Simulation summary

Compound	Space group	System	Method	Remark	Result
SnCdO3(001) surface	#12	t_film = 7.0 Å	HSE06@PBE	-	electron affinity 6.20 eV
β-H2NiO2	-	atomically thin sheet, 2-layer	HSE06	-	net magnetic moment 0.40 μB/atom
R-phase FeBiO3	-	neutral bismuth on the iron site (Bi_Fe), supercell of 30 atoms	PBEsol	doubtful: the moment doesn't fit the electron count, so bands are partly filled on this k-mesh	calculated gap between filled and empty levels 0.000 eV
CuPt	-	thin film exposing the (11-20) face, around 10 Å thick, {110} surface in the parent cubic setting, substitutional Co on the outermost Cu sites	RPBE	-	net magnetic moment 0.37 μB/atom
Ga3AlP3As	R3m	neutral Ga vacancy (site 2 of 3), 32-atom cell, from the pure elements	revPBE	doubtful: it includes the strain energy of another functional's geometry	formation energy 2.71 eV
ZrS2	-	neutral zirconium vacancy (V_Zr) in a sheet, supercell of 36 atoms	PBE0@PBE	doubtful	electron affinity 4.30 eV
NiTiSi2	#123	tantalum substituting for titanium (Ta_Ti), 1 of 8 replaced	PBE	-	density of states within about 0.4 eV of the Fermi level 0.533 states/eV per atom
NiFeMn(110) surface	#47	t_film = 8.0 Å	r2SCAN	doubtful: it includes the strain energy of another functional's geometry	surface energy 2.18 J/m2
Ni7Pt	#12	-	PET-OMat-S (machine-learned potential)	-	shear modulus (Hill average) 91.17 GPa; Young's modulus (Hill average) 238.4 GPa
HgTiN2	P3m1	(11-20) surface, 5.1 Å film	SevenNet-0 (machine-learned potential)	-	surface energy 0.71 J/m2
Ga4InAlAs6(010) surface	#8	t_film = 18.2 Å	HSE06@PBE	-	ionization energy 5.32 eV
corundum-type In2O3(0001) surface	#167	t_film = 9.7 Å	r2SCAN+D4	doubtful: it includes the strain energy of another functional's geometry	surface energy 1.52 J/m2
MgCuSb	I-4m2	neutral Cu-on-Sb antisite, under -1.5% of biaxial strain in the (001) plane, 24-atom cell, from the pure elements	MACE-MPA-0 (machine-learned potential)	-	formation energy 1.33 eV
tetragonal WO3	#129	neutral oxygen vacancy (V_O) (next to 1 W), 32-atom cell, W-rich growth conditions	RPBE	doubtful: it includes the strain energy of another functional's geometry	formation energy 0.86 eV
Pt2Si3	#194	neutral interstitial hydrogen atom (H_i), supercell of 30 atoms	PBEsol	-	density of states within about 0.4 eV of the Fermi level 0.260 states/eV per atom
BaScO2I	C2/c	-	PBEsol	-	lattice constant a 6.043 Å; lattice constant b 13.73 Å; lattice constant c 5.654 Å